{"compound": "LiSn2P2", "space_group": "P-3m1", "method": "r2SCAN", "formation energy per atom [eV/atom]": -0.2}
{"compound": "LiMnIO6", "space_group": "P312", "method": "r2SCAN", "formation energy per atom [eV/atom]": -1.2}
{"compound": "BiCdF6", "space_group": "P4_2/m", "method": "r2SCAN", "formation energy per atom [eV/atom]": -2.3}
{"compound": "GeMo2Si3N8", "space_group": "Pm", "method": "r2SCAN", "formation energy per atom [eV/atom]": -0.9}
{"compound": "LaMn3V4O12", "space_group": "Im-3", "method": "r2SCAN", "formation energy per atom [eV/atom]": -2.6}
{"compound": "Cs2OsO4", "space_group": "P6_3/mcm", "method": "r2SCAN", "formation energy per atom [eV/atom]": -1.5}
{"compound": "Ba2MgF6", "space_group": "I4/mmm", "method": "r2SCAN", "formation energy per atom [eV/atom]": -4.1}
{"compound": "Li2TiCl4", "space_group": "Imma", "method": "r2SCAN", "formation energy per atom [eV/atom]": -1.9}
{"compound": "WCl6", "space_group": "R3m", "measured": "WCl6 (R-3): formation enthalpy = -602.5 kJ/mol (298 K)", "method": "r2SCAN+rVV10", "formation energy per atom [eV/atom]": -0.9}
{"compound": "Sc3SeBr7", "space_group": "P3m1", "method": "r2SCAN+rVV10", "formation energy per atom [eV/atom]": -1.9}
{"compound": "Th3Be2Si2C", "space_group": "R-3m", "method": "r2SCAN", "formation energy per atom [eV/atom]": -0.6}
{"compound": "TiPtSi", "space_group": "Pnma", "method": "r2SCAN", "formation energy per atom [eV/atom]": -1.1}